crystal & space group & case & experimental value & theory & result \\
\hline
orthorhombic Pd$_{3}$Nb$_{3}$Ti$_{3}$ZrHf$_{2}$ & Cmm2 & - & - & r²SCAN+rVV10 & density of states N(E) averaged over approximately E$_{F}$ ± 0.4 eV 0.909 states/eV per atom; energy relative to the composition-weighted average of HfTiNbPd and ZrTiNbPd in their P4mm forms 0.440 meV/atom \\
cubic triiron tetraoxide (Fe$_{3}$O$_{4}$) & Fd-3m & at a pressure of 5 GPa & Fe3O4 (Fd-3m) at ambient pressure: ordered moment = 3.6 μB (single crystal, for Fe, 298 K, B (octahedral) site, possibly 1.2% Ti, room temperature uncertain) & PBEsol+SOC & density of states N(E) averaged over approximately E$_{F}$ ± 0.4 eV 0.849 states/eV per atom; maximum local spin moment 3.327 μ_B; highest atom-resolved orbital moment m$_{L}$ in absolute value 0.086 μ_B \\
monoclinic Zr$_{3}$S$_{2}$Se$_{2}$Te$_{2}$ & C2/m & - & - & r²SCAN+D3(BJ)-ATM & density of states N(E) averaged over approximately E$_{F}$ ± 0.4 eV 0.168 states/eV per atom \\
tetragonal Ni$_{4}$V$_{3}$Nb & I4mm & - & - & HSE06 & density of states N(E) averaged over approximately E$_{F}$ ± 0.4 eV 0.552 states/eV per atom; maximum phonon frequency at Γ (simulation cell) 317.5 cm^-1; energy relative to the composition-weighted average of NbNi and VNi in their P4/nmm forms 27.85 meV/atom \\
tetragonal Mg$_{5}$AgLa & P4/mmm & - & - & r2SCAN & density of states N(E) averaged over approximately E$_{F}$ ± 0.4 eV 0.708 states/eV per atom; maximum phonon frequency at Γ (simulation cell) 230.8 cm^-1 \\
monoclinic Al$_{4}$Pt$_{4}$RhIr & C2/m & - & - & PBEsol & density of states N(E) averaged over approximately E$_{F}$ ± 0.4 eV 0.236 states/eV per atom; Voigt–Reuss–Hill shear modulus 82.49 GPa; VRH Young's modulus 217.1 GPa; maximum phonon frequency at Γ (simulation cell) 405.4 cm^-1; energy relative to the composition-weighted average of RhPt$_{2}$Al$_{2}$ and IrPt$_{2}$Al$_{2}$ in their P-3m1 forms 0.215 meV/atom; Voigt-Reuss-Hill Poisson ratio ν$_{VRH}$ 0.316 \\
orthorhombic Co$_{2}$Fe$_{3}$ & Fmmm & - & - & LDA (VWN) & density of states N(E) averaged over approximately E$_{F}$ ± 0.4 eV 1.067 states/eV per atom; spin polarisation of the electronic states near the Fermi level -35.68 %; maximum local spin moment 2.495 μ_B \\
LaY3Ag2 & P4/mmm & - & - & HSE12s & density of states N(E) averaged over approximately E$_{F}$ ± 0.4 eV 0.874 states/eV per atom \\
orthorhombic distrontium copper trioxide (Sr$_{2}$CuO$_{3}$) & Immm & - & - & r²SCAN+rVV10 & density of states N(E) averaged over approximately E$_{F}$ ± 0.4 eV 0.119 states/eV per atom \\
BaSr3Al8 & P3m1 & - & - & LDA & density of states N(E) averaged over approximately E$_{F}$ ± 0.4 eV 0.518 states/eV per atom \\
tetragonal Al$_{6}$Co$_{4}$NbTa & I4/mmm & - & - & PBEsol & density of states N(E) averaged over approximately E$_{F}$ ± 0.4 eV 0.523 states/eV per atom \\
monoclinic Rh$_{2}$Mg$_{2}$Ge & C2/m & - & - & HSE12s & density of states N(E) averaged over approximately E$_{F}$ ± 0.4 eV 0.336 states/eV per atom \\
tetragonal HfGeSe$_{4}$ & I4$_{1}$/a & - & - & HSE06 & density of states N(E) averaged over approximately E$_{F}$ ± 0.4 eV 0.128 states/eV per atom \\
hexagonal Ti$_{2}$ZrHf$_{3}$N$_{6}$ & P-6m2 & - & - & r2SCAN & density of states N(E) averaged over approximately E$_{F}$ ± 0.4 eV 0.280 states/eV per atom \\
cubic Al$_{4}$NiSc$_{3}$ & Im-3m & - & - & vdW-DF-C09 & density of states N(E) averaged over approximately E$_{F}$ ± 0.4 eV 0.678 states/eV per atom \\
monoclinic Si$_{4}$Ge$_{3}$C & Cm & - & - & LDA & density of states N(E) averaged over approximately E$_{F}$ ± 0.4 eV 0.090 states/eV per atom \\